Relaxed structures from a DFT study of interstitial Zr at the 30° Shockley partial in Si (Fd-3m)

They can include metastable forms and reference structures, such as a clean host or a free molecule. Learned potentials proposed many of the starting structures, and made any amorphous part.

The defect in the dipole's cell (Si576Zr), relaxed in r2SCAN:
577
Lattice="20.5541 -18.8822 0.9265 19.5229 18.8822 -0.7957 0 0 15.3992" pbc="T T T"
Si 11.995 9.023 -0.312
Si 27.567 9.818 -0.263
Si 16.499 5.886 -0.15
Si 25.38 6.666 -0.173
Si 25.361 9.016 -0.185
Si 14.231 9.816 -0.206
Si 14.253 12.187 -0.194
Si 16.551 3.53 -0.082
Si 23.22 3.527 -0.061
Si 23.169 5.88 -0.121
Si 18.724 6.667 -0.122
Si 18.706 9.023 -0.141
Si 20.93 9.806 -0.135
Si 20.939 12.162 -0.111
Si 23.159 12.949 -0.135
Si 16.497 12.957 -0.124
Si 16.553 15.317 -0.061
Si 23.195 15.305 -0.072
Si 21.014 2.739 -0.04
Si 18.797 16.107 -0.028
Si 12.38 -0.415 0.143
Si 18.916 -0.4 0.085
Si 14.552 0.385 0.071
Si 21.121 0.385 0.067
Si 12.423 -2.782 0.268
Si 25.753 -2.755 0.275
Si 28.093 -6.675 0.421
Si 10.289 -6.04 0.436
Si 10.285 -3.731 0.437
Si 30.335 -5.879 0.54
Si 30.348 -3.505 0.5
Si 8.049 -6.731 0.554
Si 5.879 -2.774 0.668
Si 32.596 -2.706 0.819
Si 5.957 -0.393 0.841
Si 3.795 0.409 0.927
Si 39.539 -0.407 1.046
Si 37.342 0.397 1.084
Si 32.807 -0.351 1.229
Si 4.07 2.762 1.157
Si 6.337 3.527 1.242
Si 6.38 5.891 1.321
Si 33.107 3.602 1.422
Si 33.134 5.941 1.482
Si 8.629 6.641 1.524
Si 10.883 9.821 1.594
Si 9.187 -0.627 1.717
Si 10.952 2.69 1.683
Si 30.893 2.894 1.691
Si 13.138 5.874 1.684
Si 26.492 5.9 1.749
Si 28.673 6.765 1.66
Si 15.358 9.028 1.73
Si 28.676 9.09 1.657
Si 24.252 9.8 1.749
Si 13.176 3.511 1.766
Si 26.528 3.544 1.803
Si 19.839 5.881 1.813
Si 15.368 6.666 1.758
Si 22.056 6.665 1.804
Si 22.036 9.018 1.787
Si 17.59 9.809 1.78
Si 24.253 12.149 1.773
Si 17.608 12.168 1.801
Si 19.838 12.952 1.822
Si 17.677 2.743 1.868
Si 24.332 2.746 1.872
Si 19.892 3.526 1.874
Si 19.89 15.309 1.887
Si 22.115 16.106 1.875
Si 15.597 -0.402 2.044
Si 22.244 -0.404 1.999
Si 28.815 -0.385 1.976
Si 11.247 0.364 2.039
Si 17.8 0.39 2.007
Si 24.436 0.391 1.979
Si 17.976 -16.122 2.093
Si 20.198 -15.323 2.075
Si 20.243 -12.966 2.149
Si 20.176 -3.54 2.12
Si 15.727 -2.755 2.132
Si 22.392 -2.757 2.13
Si 15.822 -12.161 2.202
Si 22.472 -12.181 2.168
Si 15.823 -9.812 2.231
Si 22.488 -9.822 2.2
Si 18.039 -9.029 2.194
Si 24.721 -9.044 2.25
Si 18.016 -6.677 2.183
Si 24.71 -6.683 2.232
Si 13.572 -5.905 2.246
Si 20.232 -5.894 2.176
Si 13.529 -3.553 2.195
Si 26.902 -3.534 2.238
Si 26.941 -5.897 2.313
Si 9.171 -2.887 2.328
Si 29.126 -2.714 2.322
Si 30.877 0.62 2.26
Si 29.204 -9.86 2.411
Si 11.386 -9.06 2.356
Si 11.376 -6.723 2.375
Si 31.461 -6.686 2.486
Si 6.941 -5.957 2.499
Si 6.961 -3.619 2.544
Si 33.703 -5.905 2.655
Si 33.75 -3.538 2.717
Si 7.255 0.362 2.696
Si 36.018 -2.776 2.805
Si 2.729 -0.408 2.842
Si 0.544 0.399 2.881
Si 36.297 -0.421 3.012
Si 34.131 0.377 3.076
Si 7.48 2.702 3.151
Si 34.198 2.756 3.292
Si 32.027 6.715 3.426
Si 9.75 3.427 3.54
Si 9.755 5.818 3.482
Si 11.999 9.014 3.542
Si 29.788 3.72 3.587
Si 29.785 6.03 3.565
Si 11.992 6.637 3.586
Si 14.235 9.805 3.646
Si 27.569 9.836 3.602
Si 14.319 2.733 3.733
Si 27.649 2.767 3.722
Si 16.494 5.885 3.703
Si 23.172 5.887 3.731
Si 18.72 6.667 3.731
Si 25.38 6.682 3.677
Si 18.705 9.025 3.71
Si 25.361 9.032 3.668
Si 20.929 9.809 3.716
Si 14.262 12.171 3.66
Si 20.943 12.166 3.739
Si 16.502 12.948 3.731
Si 23.166 12.953 3.713
Si 21.016 2.743 3.811
Si 16.543 3.526 3.773
Si 23.22 3.534 3.79
Si 16.561 15.306 3.798
Si 23.214 15.31 3.775
Si 18.799 16.103 3.827
Si 18.94 -0.398 3.929
Si 25.515 -0.402 3.931
Si 21.135 0.389 3.913
Si 27.688 0.397 3.864
Si 21.291 -16.118 3.987
Si 16.884 -15.317 4.034
Si 23.529 -15.323 4.017
Si 19.054 -2.752 4.034
Si 12.229 -0.43 4.05
Si 14.442 0.384 3.954
Si 16.919 -12.961 4.107
Si 23.581 -12.964 4.095
Si 19.139 -12.175 4.082
Si 19.147 -9.818 4.115
Si 21.371 -9.036 4.121
Si 21.351 -6.68 4.109
Si 16.903 -5.895 4.109
Si 23.576 -5.901 4.14
Si 16.848 -3.543 4.057
Si 23.523 -3.545 4.077
Si 12.418 -2.775 4.126
Si 25.741 -2.749 4.121
Si 25.822 -12.19 4.163
Si 12.509 -9.835 4.247
Si 25.847 -9.823 4.188
Si 14.714 -9.031 4.165
Si 14.693 -6.682 4.158
Si 28.087 -9.045 4.307
Si 28.095 -6.665 4.262
Si 10.244 -5.912 4.296
Si 10.226 -3.552 4.302
Si 30.345 -3.457 4.303
Si 8.04 -6.707 4.416
Si 30.334 -5.848 4.361
Si 5.919 -2.797 4.514
Si 32.635 -2.741 4.639
Si 6.131 -0.434 4.636
Si 3.922 0.389 4.74
Si 30.929 0.617 4.726
Si 39.534 -0.412 4.926
Si 32.994 -0.407 4.964
Si 37.358 0.395 4.968
Si 4.088 2.752 5
Si 6.35 3.516 5.077
Si 33.138 3.608 5.243
Si 6.388 5.884 5.163
Si 33.144 5.946 5.321
Si 30.936 2.865 5.405
Si 8.633 6.641 5.368
Si 10.879 9.833 5.434
Si 10.924 2.677 5.549
Si 13.129 5.862 5.541
Si 28.687 6.739 5.516
Si 28.684 9.071 5.511
Si 13.16 3.496 5.623
Si 26.531 3.556 5.635
Si 26.492 5.909 5.595
Si 15.361 6.66 5.613
Si 15.356 9.024 5.587
Si 22.034 9.02 5.639
Si 17.589 9.805 5.634
Si 24.247 9.807 5.6
Si 24.246 12.152 5.629
Si 28.981 -0.354 5.706
Si 17.682 2.745 5.717
Si 24.336 2.748 5.72
Si 19.896 3.529 5.725
Si 19.842 5.883 5.664
Si 22.057 6.668 5.655
Si 17.61 12.165 5.658
Si 19.84 12.952 5.674
Si 19.895 15.31 5.739
Si 22.123 16.107 5.722
Si 17.824 0.392 5.837
Si 24.42 0.393 5.839
Si 17.975 -16.118 5.934
Si 20.197 -15.318 5.923
Si 15.63 -0.403 5.855
Si 22.231 -0.404 5.861
Si 20.243 -12.961 5.999
Si 15.83 -12.156 6.046
Si 22.471 -12.174 6.019
Si 22.491 -9.815 6.05
Si 18.041 -9.027 6.045
Si 18.015 -6.675 6.037
Si 20.232 -5.893 6.027
Si 13.535 -3.557 6.044
Si 20.174 -3.539 5.972
Si 15.733 -2.756 5.975
Si 22.388 -2.756 5.981
Si 11.092 0.345 5.991
Si 15.825 -9.808 6.079
Si 24.724 -9.035 6.1
Si 24.718 -6.672 6.079
Si 13.578 -5.909 6.088
Si 26.92 -3.512 6.075
Si 11.388 -9.066 6.175
Si 11.38 -6.73 6.174
Si 26.953 -5.881 6.157
Si 29.155 -2.688 6.151
Si 29.205 -9.859 6.257
Si 31.451 -6.667 6.321
Si 9.144 -2.875 6.308
Si 6.934 -5.958 6.367
Si 6.943 -3.621 6.431
Si 33.702 -5.919 6.503
Si 33.753 -3.558 6.565
Si 7.093 0.392 6.649
Si 36.013 -2.777 6.655
Si 2.776 -0.406 6.655
Si 0.581 0.397 6.717
Si 36.247 -0.416 6.869
Si 34.075 0.409 6.897
Si 9.143 -0.623 6.963
Si 7.451 2.721 7.022
Si 34.202 2.768 7.128
Si 9.748 5.827 7.336
Si 32.03 6.72 7.264
Si 9.735 3.439 7.396
Si 29.839 3.58 7.386
Si 29.825 5.928 7.391
Si 11.986 6.647 7.434
Si 11.994 9.027 7.388
Si 27.656 2.779 7.545
Si 25.378 6.689 7.52
Si 25.358 9.031 7.514
Si 14.232 9.812 7.5
Si 27.572 9.812 7.453
Si 14.256 12.181 7.52
Si 27.802 0.43 7.608
Si 14.331 2.732 7.581
Si 16.549 3.531 7.621
Si 23.226 3.534 7.639
Si 16.498 5.888 7.554
Si 23.173 5.886 7.581
Si 18.723 6.668 7.582
Si 18.705 9.024 7.563
Si 20.928 9.808 7.568
Si 20.938 12.164 7.594
Si 23.157 12.95 7.569
Si 16.499 12.955 7.583
Si 23.194 15.306 7.633
Si 25.608 -0.395 7.73
Si 21.019 2.742 7.662
Si 16.555 15.315 7.655
Si 18.799 16.107 7.678
Si 21.293 -16.117 7.832
Si 12.379 -0.415 7.845
Si 18.918 -0.398 7.792
Si 14.55 0.385 7.775
Si 21.124 0.388 7.774
Si 16.89 -15.317 7.878
Si 23.533 -15.326 7.858
Si 23.584 -12.966 7.939
Si 19.14 -12.174 7.933
Si 16.844 -3.539 7.91
Si 23.533 -3.537 7.921
Si 19.052 -2.752 7.887
Si 16.921 -12.961 7.954
Si 25.826 -12.196 8.008
Si 19.15 -9.817 7.964
Si 25.848 -9.827 8.034
Si 14.711 -9.033 8.015
Si 21.374 -9.033 7.972
Si 14.685 -6.684 8.011
Si 21.358 -6.676 7.957
Si 16.896 -5.893 7.961
Si 23.584 -5.895 7.987
Si 12.423 -2.782 7.969
Si 25.757 -2.745 7.96
Si 12.497 -9.817 8.094
Si 28.095 -6.664 8.109
Si 10.289 -6.037 8.138
Si 10.285 -3.729 8.138
Si 30.338 -3.454 8.146
Si 28.087 -9.045 8.154
Si 30.334 -5.847 8.21
Si 8.052 -6.735 8.266
Si 5.877 -2.771 8.373
Si 32.628 -2.77 8.484
Si 5.955 -0.391 8.547
Si 3.792 0.409 8.635
Si 33.007 -0.445 8.781
Si 39.541 -0.407 8.767
Si 37.343 0.395 8.816
Si 4.067 2.763 8.86
Si 6.335 3.528 8.943
Si 6.379 5.893 9.021
Si 33.145 3.594 9.085
Si 33.142 5.935 9.157
Si 8.628 6.646 9.223
Si 30.991 0.486 9.299
Si 30.954 2.825 9.279
Si 28.716 6.686 9.342
Si 10.877 9.838 9.286
Si 9.186 -0.626 9.418
Si 10.951 2.691 9.384
Si 13.136 5.877 9.385
Si 26.5 5.92 9.432
Si 15.356 9.031 9.439
Si 28.7 9.035 9.354
Si 28.858 -0.433 9.521
Si 13.174 3.514 9.466
Si 26.552 3.58 9.459
Si 19.842 5.881 9.514
Si 15.366 6.669 9.462
Si 22.058 6.666 9.504
Si 22.036 9.018 9.489
Si 17.588 9.81 9.484
Si 24.252 9.8 9.453
Si 24.253 12.149 9.476
Si 17.605 12.17 9.51
Si 19.835 12.954 9.527
Si 17.679 2.742 9.568
Si 24.363 2.752 9.562
Si 19.896 3.526 9.574
Si 19.886 15.31 9.595
Si 22.112 16.106 9.58
Si 15.597 -0.404 9.747
Si 22.285 -0.398 9.693
Si 11.246 0.365 9.74
Si 17.801 0.389 9.71
Si 24.496 0.397 9.656
Si 17.969 -16.118 9.785
Si 20.194 -15.322 9.772
Si 20.242 -12.965 9.848
Si 20.185 -3.535 9.821
Si 15.727 -2.757 9.833
Si 22.406 -2.753 9.829
Si 15.829 -12.163 9.895
Si 22.472 -12.181 9.867
Si 15.825 -9.813 9.927
Si 22.489 -9.821 9.899
Si 18.041 -9.028 9.892
Si 24.722 -9.043 9.948
Si 18.02 -6.675 9.882
Si 24.713 -6.68 9.928
Si 13.573 -5.91 9.945
Si 20.238 -5.891 9.875
Si 13.529 -3.556 9.895
Si 26.906 -3.533 9.922
Si 11.392 -9.068 10.05
Si 26.946 -5.897 10.008
Si 9.171 -2.886 10.029
Si 29.137 -2.729 10.01
Si 29.202 -9.854 10.109
Si 11.377 -6.73 10.074
Si 31.448 -6.662 10.177
Si 6.942 -5.956 10.202
Si 6.961 -3.618 10.246
Si 33.694 -5.898 10.365
Si 33.732 -3.529 10.438
Si 7.257 0.364 10.397
Si 36 -2.763 10.51
Si 2.722 -0.407 10.552
Si 0.534 0.398 10.6
Si 36.221 -0.4 10.732
Si 34.03 0.423 10.763
Si 7.479 2.705 10.851
Si 34.188 2.783 10.988
Si 32.063 6.705 11.117
Si 9.749 3.43 11.239
Si 9.754 5.822 11.181
Si 11.993 9.026 11.238
Si 29.829 3.655 11.264
Si 29.837 5.982 11.285
Si 11.989 6.646 11.283
Si 27.58 9.813 11.288
Si 14.319 2.733 11.432
Si 27.608 2.798 11.38
Si 16.494 5.883 11.402
Si 23.18 5.884 11.426
Si 18.72 6.666 11.43
Si 25.391 6.672 11.375
Si 18.705 9.023 11.411
Si 25.368 9.022 11.367
Si 14.229 9.817 11.351
Si 20.929 9.808 11.416
Si 14.249 12.188 11.373
Si 20.944 12.165 11.44
Si 16.491 12.959 11.434
Si 23.166 12.951 11.415
Si 27.664 0.417 11.482
Si 21.028 2.742 11.506
Si 16.543 3.525 11.471
Si 23.236 3.53 11.48
Si 16.541 15.319 11.506
Si 23.215 15.309 11.476
Si 18.783 16.106 11.531
Si 18.955 -0.399 11.625
Si 25.524 -0.437 11.637
Si 21.159 0.388 11.606
Zr 30.069 1.108 11.623
Si 21.281 -16.117 11.689
Si 16.884 -15.315 11.734
Si 23.521 -15.323 11.718
Si 19.059 -2.752 11.733
Si 12.228 -0.432 11.749
Si 14.44 0.383 11.653
Si 16.917 -12.959 11.807
Si 23.577 -12.965 11.795
Si 19.138 -12.174 11.782
Si 19.148 -9.817 11.814
Si 21.373 -9.035 11.821
Si 21.356 -6.677 11.809
Si 16.905 -5.896 11.808
Si 23.584 -5.901 11.84
Si 16.851 -3.543 11.756
Si 23.536 -3.544 11.778
Si 12.417 -2.777 11.825
Si 25.773 -2.778 11.833
Si 25.819 -12.191 11.863
Si 12.512 -9.841 11.943
Si 25.844 -9.824 11.888
Si 14.718 -9.036 11.865
Si 14.695 -6.685 11.857
Si 28.083 -9.045 12.007
Si 28.09 -6.667 11.965
Si 10.246 -5.917 11.994
Si 10.227 -3.556 12.001
Si 30.324 -3.466 12.014
Si 8.046 -6.724 12.108
Si 30.324 -5.852 12.067
Si 5.918 -2.793 12.213
Si 32.574 -2.695 12.337
Si 6.133 -0.431 12.334
Si 3.926 0.39 12.439
Si 39.49 -0.408 12.633
Si 32.709 -0.323 12.573
Si 37.297 0.398 12.689
Si 4.086 2.754 12.699
Si 6.349 3.518 12.777
Si 6.387 5.885 12.862
Si 33.174 3.633 12.973
Si 33.148 5.965 13.037
Si 8.633 6.643 13.068
Si 10.878 9.837 13.137
Si 10.924 2.677 13.247
Si 13.128 5.866 13.237
Si 28.69 6.711 13.218
Si 28.688 9.052 13.199
Si 13.16 3.498 13.32
Si 26.537 3.529 13.349
Si 26.497 5.883 13.296
Si 15.36 6.661 13.31
Si 22.06 6.663 13.35
Si 15.354 9.025 13.284
Si 22.037 9.015 13.336
Si 17.587 9.807 13.331
Si 24.252 9.797 13.3
Si 24.25 12.145 13.328
Si 17.685 2.743 13.412
Si 24.338 2.745 13.419
Si 31.022 2.889 13.405
Si 19.9 3.527 13.419
Si 19.844 5.881 13.36
Si 17.608 12.167 13.352
Si 19.839 12.953 13.371
Si 19.893 15.31 13.434
Si 22.121 16.107 13.418
Si 15.632 -0.404 13.55
Si 17.828 0.39 13.529
Si 17.957 -16.118 13.644
Si 20.184 -15.32 13.626
Si 22.25 -0.406 13.557
Si 24.447 0.395 13.555
Si 20.237 -12.962 13.701
Si 22.467 -12.175 13.72
Si 18.043 -9.026 13.745
Si 18.017 -6.673 13.736
Si 20.234 -5.893 13.727
Si 13.535 -3.56 13.743
Si 20.179 -3.538 13.671
Si 15.732 -2.758 13.673
Si 22.397 -2.758 13.681
Si 29.083 -0.42 13.673
Si 11.092 0.345 13.689
Si 15.837 -12.152 13.754
Si 15.828 -9.805 13.783
Si 22.49 -9.815 13.75
Si 24.724 -9.035 13.801
Si 24.721 -6.671 13.783
Si 13.577 -5.913 13.786
Si 26.944 -3.513 13.801
Si 11.39 -9.075 13.874
Si 11.38 -6.737 13.872
Si 26.959 -5.883 13.867
Si 29.205 -2.745 13.928
Si 29.204 -9.857 13.958
Si 31.445 -6.665 14.03
Si 9.146 -2.876 14.006
Si 6.936 -5.96 14.055
Si 6.945 -3.623 14.123
Si 31.133 0.65 14.114
Si 33.682 -5.875 14.208
Si 33.71 -3.496 14.274
Si 2.774 -0.405 14.347
Si 7.097 0.392 14.346
Si 35.983 -2.754 14.358
Si 0.578 0.397 14.404
Si 36.13 -0.388 14.578
Si 33.888 0.416 14.648
Si 9.145 -0.624 14.66
Si 7.453 2.722 14.72
Si 34.177 2.768 14.871
Si 9.748 5.827 15.035
Si 32.024 6.727 14.985
Si 9.736 3.439 15.095
Si 29.797 5.997 15.145
Si 11.987 6.645 15.134
Si 29.776 3.672 15.208
Si 14.332 2.732 15.277
Si 27.632 2.754 15.279
Si 27.756 0.395 15.414
Si 21.29 -16.118 15.53
Si 25.569 -0.406 15.482
Si 16.879 -15.326 15.599
Si 23.53 -15.326 15.557
Si 23.582 -12.967 15.638
Si 19.135 -12.177 15.636
Si 16.843 -3.539 15.608
Si 23.53 -3.544 15.626
Si 19.051 -2.753 15.584
Si 16.915 -12.967 15.664
Si 25.824 -12.198 15.708
Si 19.147 -9.82 15.666
Si 25.846 -9.83 15.736
Si 14.71 -9.031 15.717
Si 21.371 -9.036 15.672
Si 14.685 -6.682 15.711
Si 21.354 -6.679 15.658
Si 16.896 -5.892 15.66
Si 23.58 -5.9 15.69
Si 12.495 -9.812 15.8
Si 28.085 -9.052 15.858
